At the r²SCAN level, LaCu2Al10 in Fmmm shows an optical absorption per unit volume of a small spherical particle in water between 400 and 700 nm of 8.1 μm²/μm³ and an optical absorption per unit volume of a small spherical particle in water between 700 and 1350 nm of 1.9 μm²/μm³. According to r²SCAN, YGa6Al5 in Cmmm has a mean Y Bader volume of 15.8 Å^3, a mean Ga Bader volume of 20.0 Å^3 and a mean Al Bader volume of 15.2 Å^3. According to r2SCAN+rVV10, K2YGaCl6 in R3 has a 3p orbital population per K atom (occupied states) of 6.0, an occupied K 3p band center relative to the valence band maximum of -12.49 eV, a 4d orbital population per Y atom (occupied states) of 1.6, a 4s orbital population per Ga atom (occupied states) of 1.9, an occupied Ga 4s band center relative to the valence band maximum of -2.42 eV and a 4p orbital population per Ga atom (occupied states) of 0.8. At the r2SCAN+U level, β-Cu2V2O7 in C2/c shows an energy above hull (E_hull) of 0.0 meV per atom and a D_calc of 3.85 g/cm^3. Experiment gives it a density of 3.86 g/cm³ (β (ziesite), measured specific gravity, synthetic). At the r²SCAN level, V5Ru6Pd in Immm shows an EFG V_zz (Pd) of 1.41 ×10²¹ V/m², a (V_xx − V_yy)/V_zz at the Pd site of 0.74, a magnitude of the Pd quadrupole coupling constant of 22.5 MHz and a highest zero-field quadrupole resonance frequency of the Pd nuclei of 6.21 MHz. According to r²SCAN, IrPdZn5 in P4/mmm has a reflectance at 450 nm of 50 %, a reflectance at 550 nm of 55 %, a reflectance at 633 nm of 63 % and a reflectance at 650 nm of 67 %. According to r²SCAN, Zr2AgC in Cmcm has a real part of the dielectric function at 633 nm of -1.8 and an imaginary part of the relative permittivity at 633 nm of 18. At the r2SCAN+rVV10 level, Fr6SnCl8 in R-3 shows a CBM effective mass of 1.50 m₀.